formula	functional	remark	result	experimental value
TiN(001)/ZrO2(−111) (baddeleyite structure)	r2SCAN+rVV10 with HSE06 band edges	-	electron barrier 1.00 eV	TiN on ZrO2: Schottky barrier for electrons = 2 eV (film, in ZrO2/SrO/ZrO2 capacitor stack, approximate, internal photoemission)
P4/mmm MnPt(101) on R-3m Sr3V2O8(0001)	r2SCAN+rVV10 with HSE06 band edges	this method failed a lab check: a barrier's change between two metals on one substrate	electron barrier 0.929 eV; hole barrier 4.30 eV	-
Fm-3m HfN(100) on P63/mmc Sc2O2S(0001)	r2SCAN+rVV10 with HSE06 band edges	this method failed a lab check: a barrier's change between two metals on one substrate	electron barrier 0.434 eV; hole barrier 2.81 eV	-
PtCoO2(0001) contact on Ca2Sn(100)	r2SCAN+rVV10 with HSE06 band edges	this method failed a lab check: a barrier's change between two metals on one substrate	electron barrier 0.00378 eV; hole barrier 0.376 eV	-
CuAu3(111) contact on Si(111)	r2SCAN+rVV10 with HSE06 band edges	this method failed a lab check: a barrier's change between two metals on one substrate	electron barrier 0.739 eV; hole barrier 0.377 eV	-
MoN(10-10) contact on rhombohedral CuAlO2(01-12)	r2SCAN+rVV10 with HSE06 band edges	this method failed a lab check: a barrier's change between two metals on one substrate	electron barrier 1.49 eV; hole barrier 2.00 eV	-
Fm-3m LaH2(110) on I-42d ZnGeAs2(110)	r2SCAN+rVV10 with HSE06 band edges	this method failed a lab check: a barrier's change between two metals on one substrate	electron barrier 0.304 eV; hole barrier 0.717 eV	-
Au(110) contact on Ca2Nb2O7(110)	r2SCAN+rVV10 with HSE06 band edges	this method failed a lab check: a barrier's change between two metals on one substrate	electron barrier 1.21 eV; hole barrier 1.72 eV	-
Pt(100) contact on monoclinic HfO2(111), fit 2	r2SCAN+rVV10 with HSE06 band edges	this method failed a lab check: a barrier's change between two metals on one substrate	electron barrier 2.57 eV; hole barrier 3.09 eV	Pt on HfO2: Schottky barrier for electrons = 3.3 eV (film, from band gap minus valence band offset, XPS), Schottky barrier for holes = 2.8 eV (film, valence band top relative to Pt Fermi level, XPS)
Hf3AlN(021) contact on InBO3(10-11)	r2SCAN+rVV10 with HSE06 band edges	this method failed a lab check: a barrier's change between two metals on one substrate	electron barrier 0.805 eV; hole barrier 3.96 eV	-
1L WSi2N4 supported on Bi(01-12)	r2SCAN+rVV10 with HSE06 band edges	this method failed a lab check: a barrier's change between two contacts, against spectra	electron barrier 1.03 eV; hole barrier 1.67 eV	-
Nb3Sn(100) contact on CaGeN2(001)	r2SCAN+rVV10 with HSE06 band edges	this method failed a lab check: a barrier's change between two metals on one substrate	electron barrier 1.57 eV; hole barrier 2.44 eV	-
Co(0001)/SiO2(0001) (quartz structure)	r2SCAN+rVV10 with HSE06 band edges	-	electron barrier 3.07 eV	-
TiN(001)/SrO(110) (rock salt type)	r2SCAN+rVV10 with HSE06 band edges	-	electron barrier 0.557 eV	-
Cmcm VB(010) on P-3m1 BaMg2As2(0001), fit 2	r2SCAN+rVV10 with HSE06 band edges	this method failed a lab check: a barrier's change between two metals on one substrate	electron barrier 0.299 eV; hole barrier 1.27 eV	-
P4132 Mo3Al2C(100) on Fm-3m MgO(100)	r2SCAN+rVV10 with HSE06 band edges	this method failed a lab check: a barrier's change between two metals on one substrate	electron barrier 2.50 eV; hole barrier 4.19 eV	-
Fm-3m Ni(100) on Pnma Ba3GeO(010)	r2SCAN+rVV10 with HSE06 band edges	this method failed a lab check: a barrier's change between two metals on one substrate	electron barrier 1.01 eV; hole barrier -0.429 eV	-
1L MoSSe (S side down) supported on TiTe2	r2SCAN+rVV10 with HSE06 band edges	this method failed a lab check: a barrier's change between two contacts, against spectra	electron barrier 0.631 eV; hole barrier 1.32 eV	-
1L WSe2 supported on Mo(100)	r2SCAN+rVV10 with HSE06 band edges	this method failed a lab check: a barrier's change between two contacts, against spectra	electron barrier 0.653 eV; hole barrier 1.10 eV	-
Ta3Al2C(110) contact on RbLuS2(0001)	r2SCAN+rVV10 with HSE06 band edges	this method failed a lab check: a barrier's change between two metals on one substrate	electron barrier 2.97 eV; hole barrier 0.266 eV	-
InAlP2(001)–Mg interface	r2SCAN with HSE06 band edges	this method failed a lab check: a barrier's change between two contacts on one III–V crystal; this method failed a lab check: a barrier's change between two nitrides or other such compounds on Si or Ge	electron barrier 0.944 eV; hole barrier 1.29 eV	-
Ag(111)/LiF(110) (rock salt type)	r2SCAN+rVV10 with HSE06 band edges	-	electron barrier 6.09 eV	-
TaSi2 on CdS(10-10)	r2SCAN with HSE06 band edges	this method failed a lab check: a barrier's change between two contacts on one III–V crystal; this method failed a lab check: a barrier's change between two nitrides or other such compounds on Si or Ge	electron barrier 0.112 eV; hole barrier 2.05 eV	-
NiTe2(0001) contact on CaCO3(0001)	r2SCAN+rVV10 with HSE06 band edges	this method failed a lab check: a barrier's change between two metals on one substrate	electron barrier 4.24 eV; hole barrier 2.89 eV	-